First-principles data

Ir(CH2CHCH2)(CO)3 adsorbed on Ir(111) precovered with 3.1 CH2CHCH2 per nm² (1.61 nm² cell) was studied in rev-vdW-DF2 (remark: a bond is so stretched that an adsorbate may be little more than its pieces; a ligand is bound by another atom than usual), where its shortest Ir(adsorbate)–Ir(surface) bond length equals 2.71 Å, its nearest surface Ir distance from adsorbate C equals 1.95 Å, its d_max(Ir-C) within the adsorbate equals 2.26 Å, its largest C-C bond length inside the adsorbate equals 1.43 Å and its d_max(C-O) within the adsorbate equals 1.25 Å.